Calculated properties

- CaNiSn2Ge (I4mm): r2SCAN ρλ along the c-axis 21.62 10⁻¹⁶ Ω m²
- SrLaRu2Sn2 (P4mm): r2SCAN ρλ along the c-axis 32.04 10⁻¹⁶ Ω m²